DFT results

Crystal; Space group; Case; Theory; Remark; Heat of formation [eV atom⁻¹]; expt.
Ba3Ga2; #15; -; optPBE-vdW; doubtful: it includes the strain energy of another functional's geometry; -0.38; -
Ba4Sr4Ca5; #87; -; PET-OMAD-S (machine-learned potential); -; 0.02; -
TiSn4S9Se; #8; free-standing 2D crystal, layer number N = 1; PET-OMat-S+D3(BJ) (machine-learned potential); -; -0.58; -
Ni2AuGa; #51; -; r²SCAN; -; -0.19; -
Ag4Hg2SiGeS2Te6; #8; -; mBEEF; doubtful: it includes the strain energy of another functional's geometry; -0.22; -
Pd8BiP3; Cm; -; AM05; doubtful: it includes the strain energy of another functional's geometry; -0.41; -
Ti3VIn2; #38; -; rSCAN; doubtful: it includes the strain energy of another functional's geometry; -0.18; -
Pt5Al; P4/mmm; -; r2SCAN+rVV10+SOC; doubtful: it includes the strain energy of another functional's geometry; -0.39; -
Mg2PdAu6; C2/m; -; rev-vdW-DF2; doubtful: it includes the strain energy of another functional's geometry; -0.38; -
TaPt2S3Se3; #8; free-standing 2D crystal, layer number N = 1; rVV10; -; -0.42; -
TaMo2CN2; #187; -; optB88-vdW; doubtful: it includes the strain energy of another functional's geometry; -0.75; -
Nb2WSi6; #21; -; MACE-MPA-0 (machine-learned potential); -; -0.48; -
Ta2WSn; #40; -; vdW-DF-cx; doubtful: it includes the strain energy of another functional's geometry; 0.04; -
Mg3RhPt2; #164; -; SevenNet-0 (machine-learned potential); -; -0.73; -
Ta5W3; Im-3m; -; RPA@r2SCAN; -; -0.05; -
Nb3Al2; #127; -; r²SCAN; -; -0.34; -
Sn4PSe3; I4/mmm; -; HSE; doubtful: it includes the strain energy of another functional's geometry; -0.24; -
InGa4As4Sb; #8; -; DFT-LDA; doubtful: it includes the strain energy of another functional's geometry; -0.25; -
Zr2N2O; C2/m; -; SCAN+rVV10; doubtful: it includes the strain energy of another functional's geometry; -2.47; -
barium metastannate; #62; -; GGA-PBEsol; -; -2.19; -
Co3Ni4; #139; -; vdW-DF; doubtful: it includes the strain energy of another functional's geometry; 0.02; -
Y2LuScS6; #12; -; SCAN; doubtful: it includes the strain energy of another functional's geometry; -2.38; -
SnSi6Ge5; #1; -; GGA-PBEsol; -; 0.15; -
In3GaS4; #8; -; MACE-MPA-0+D3(BJ) (machine-learned potential); -; -0.62; -
Ca4Ag4Bi3Sb; #6; -; r²SCAN; -; -0.68; -
Os4Sb4Te3S; #1; -; GGA-PBEsol; doubtful: two programs disagree under PBEsol; -0.12; -
Zr5TaGe4; P4/m; -; GGA-PBEsol; -; -0.84; -
Ir4Rh4Zn4AlIn3; #215; -; HSE; -; -0.53; -
Ti12Al6C5N; P-31m; -; r²SCAN; -; -0.91; -
Sc3InCr2O12; #38; -; GGA-PBEsol; -; -2.48; -
wurtzite indium mononitride; -; -; GGA-PBEsol; doubtful: it includes the strain energy of another functional's geometry; -0.15; formation enthalpy = -4.8 kcal/mol (298 K)
In4GeS3; Pmmn; -; HSE; doubtful: it includes the strain energy of another functional's geometry; -0.34; -